r2SCAN meta-GGA predicts that Co1 Cu4 Ni1 (space group P4/mmm, No. 123) (remark: without LO-TO splitting) has a highest-frequency Γ mode without LO–TO splitting of 275 1/cm.
DFT (PBEsol) predicts that Mg1 S4 Si1 Tl2 (space group I-42m, No. 121) has a harmonic mean of the directional hole effective masses of 0.612 mₑ, a modulus of rigidity (Hill average) of 10.50 GPa, a polycrystalline Young's modulus (Hill) of 28.62 GPa, an elastic tensor component C11 of 55.56 GPa and an elastic tensor component C12 of 18.91 GPa.